{"compound": "Ag1 Ga2 Ge2 Mg1", "space_group": "#156", "method": "AM05", "density of states within about 0.2 eV of the Fermi energy [states/eV per atom]": 0.362}
{"compound": "Y2ScAlO6", "space_group": "P-6m2", "system": "+1% biaxial strain in the (0001) plane, other dimensions held", "method": "DFT (r2SCAN)", "lowest zone-center optical phonon frequency (negative if imaginary) [cm^-1]": 104.6}